Calculated properties

- Ge(100) 2×1 with both atoms of every dimer bearing one Cl, etch step Cl2(g) → Cl (on its neighbour Ge) + Cl (on the site's own Ge), with the surface's Ge-Ge (the named bond) parted (the first reaction of Cl2 near the Ge-Ge back bond of (*Ge)2GeCl2; once the site has reacted with 1 Cl2), surface unit cell of 1.28 nm²: HSE06-D3(BJ)//r2SCAN+rVV10 with a ωB97M-V cluster correction (remark: r2SCAN+rVV10 missed its lab check on barriers; another bond may react more easily; includes the strain of a crowded layer) activation barrier (from the adsorbed state) 0.87 eV, transition-state energy (relative to the separated reactants) 0.65 eV, reverse barrier 2.83 eV, overall barrier (largest rise from any state to a later one) 0.87 eV